Calculated properties

Crystal & Space group & System & Functional & Remark & Result & measured \\
\hline
Ni$_{6}$In$_{2}$BiSb & P$\bar{6}$m2 & neutral vacant In site, 30-site supercell & mBEEF & - & electronic DOS in a window of about ±0.4 eV centered on the Fermi energy 0.675 states/eV per atom & - \\
Mg$_{3}$Ru$_{2}$Ga$_{3}$ & P$\bar{6}$2m & neutral vacant Ru site, 24-site supercell & SCAN & - & electronic DOS in a window of about ±0.4 eV centered on the Fermi energy 0.427 states/eV per atom & - \\
BaCu$_{2}$Al$_{3}$ & P6/mmm & neutral Cu-on-Al antisite defect, 36-site supercell & DFT (PBEsol) & - & electronic DOS in a window of about ±0.4 eV centered on the Fermi energy 0.412 states/eV per atom & - \\
NpAl$_{3}$ & Pm$\bar{3}$m & neutral B interstitial, 32-site supercell & DFT (PBEsol) & not the ground state & electronic DOS in a window of about ±0.4 eV centered on the Fermi energy 1.612 states/eV per atom; spin polarization near the Fermi level 66.47 %; net spin magnetization integrated over the cell 30.7 μ_B; largest local magnetic moment (spin contribution) 3.280 μ_B & - \\
CaPtAl2 & R3m & - & DFT (r2SCAN) & - & electronic DOS in a window of about ±0.4 eV centered on the Fermi energy 0.378 states/eV per atom & - \\
Sc$_{2}$IrNi$_{3}$ & R$\bar{3}$m & - & DFT (PBEsol) & - & electronic DOS in a window of about ±0.4 eV centered on the Fermi energy 0.890 states/eV per atom; isotropic shear modulus μ (Hill approximation) 73.54 GPa; aggregate Young's modulus Y (VRH) 194.2 GPa; elastic stiffness coefficient c$_{11}$ 280.1 GPa; elastic stiffness coefficient c$_{12}$ 133.3 GPa; elastic stiffness coefficient c$_{13}$ 122.0 GPa & - \\
TiCo & Immm & - & DFT (r2SCAN) & - & electronic DOS in a window of about ±0.4 eV centered on the Fermi energy 0.548 states/eV per atom & - \\
VMo$_{2}$CrN$_{4}$ & P3m1 & Ti replacing vanadium, 1 out of 4 & DFT (PBEsol) & - & electronic DOS in a window of about ±0.4 eV centered on the Fermi energy 0.410 states/eV per atom; net spin magnetization integrated over the cell 0.023 μ_B & - \\
Pt3Cu4 & R3 & Co substituting for Cu (site 1 of 2), 1 in 16 & DFT (r2SCAN) & - & electronic DOS in a window of about ±0.4 eV centered on the Fermi energy 0.616 states/eV per atom; spin polarization near the Fermi level -7.55 %; net spin magnetization integrated over the cell 2.948 μ_B; largest local magnetic moment (spin contribution) 2.145 μ_B & - \\
GdPd$_{2}$Si$_{2}$ & Fmmm & - & PBEsol+SOC & - & electronic DOS in a window of about ±0.4 eV centered on the Fermi energy 0.609 states/eV per atom; largest local magnetic moment (spin contribution) 6.759 μ_B; magnitude of the largest atomic orbital magnetic moment 0.050 μ_B & - \\
Rh$_{4}$CuAl$_{5}$ & P4/mmm & Ru replacing Rh (site 2 of 2), 1 out of 16 & DFT (r2SCAN) & - & electronic DOS in a window of about ±0.4 eV centered on the Fermi energy 0.220 states/eV per atom & - \\
Fe$_{5}$Ag$_{4}$Ni & Pmmm & - & GAM & - & electronic DOS in a window of about ±0.4 eV centered on the Fermi energy 0.862 states/eV per atom; spin polarization near the Fermi level -69.37 %; largest local magnetic moment (spin contribution) 2.988 μ_B & - \\
Ta2CoNi5Al4 & I4/mmm & - & DFT (PBEsol) & doubtful: the average over energy may be far from the value at the Fermi level itself, and can even change the other way & electronic DOS in a window of about ±0.4 eV centered on the Fermi energy 0.687 states/eV per atom & - \\
Nb$_{2}$Cr$_{3}$Al & R$\bar{3}$m & Sn replacing Al, 1 out of 4 & DFT (r2SCAN) & - & electronic DOS in a window of about ±0.4 eV centered on the Fermi energy 0.604 states/eV per atom & - \\
Ba$_{2}$Au$_{3}$Sn$_{4}$As & P$\bar{4}$m2 & neutral vacant Ba site, 30-site supercell & TASK & - & electronic DOS in a window of about ±0.4 eV centered on the Fermi energy 0.390 states/eV per atom & - \\
ordered Ta$_{0.8125}$Nb$_{0.1875}$ & Amm2 & neutral vacant Ta site (site 2 of 7), 32-site supercell & N12 & doubtful & electronic DOS in a window of about ±0.4 eV centered on the Fermi energy 1.247 states/eV per atom & - \\
B2 MnPd & Pm$\bar{3}$m & - & DFT (LDA) & - & electronic DOS in a window of about ±0.4 eV centered on the Fermi energy 0.737 states/eV per atom; largest local magnetic moment (spin contribution) 3.596 μ_B & MnPd (CuAuI type, P4/mmm): ordered moment 4.4 μB (for Mn, 298 K, neutron diffraction) \\
In$_{3}$O$_{4}$ & I4$_{1}$/amd & - & DFT (LDA) & - & electronic DOS in a window of about ±0.4 eV centered on the Fermi energy 0.197 states/eV per atom & - \\
TiAu$_{4}$ & C2/m & - & HISS & - & electronic DOS in a window of about ±0.4 eV centered on the Fermi energy 0.409 states/eV per atom & - \\
Ba$_{2}$Zn$_{4}$In$_{3}$Sn & P$\bar{4}$m2 & Li replacing Zn (site 2 of 3), 1 out of 16 & r2SCAN+SOC & - & electronic DOS in a window of about ±0.4 eV centered on the Fermi energy 0.406 states/eV per atom & - \\
ordered Y$_{3}$In$_{0.75}$Al$_{0.25}$ & P4/mmm & Sn replacing In (site 2 of 2), 1 out of 6 & r2SCAN+rVV10 & - & electronic DOS in a window of about ±0.4 eV centered on the Fermi energy 1.168 states/eV per atom & - \\
Sr$_{2}$Cu$_{3}$S$_{2}$O$_{3}$ & Imm2 & - & DFT (r2SCAN) & - & electronic DOS in a window of about ±0.4 eV centered on the Fermi energy 0.453 states/eV per atom & - \\
Hf$_{2}$S & P6$_{3}$/mmc & La replacing Hf, 1 out of 16 & HISS & - & electronic DOS in a window of about ±0.4 eV centered on the Fermi energy 0.247 states/eV per atom & - \\
InBi & P4/nmm & As replacing Bi, 1 out of 16 & DFT (PBEsol) & - & electronic DOS in a window of about ±0.4 eV centered on the Fermi energy 0.353 states/eV per atom & - \\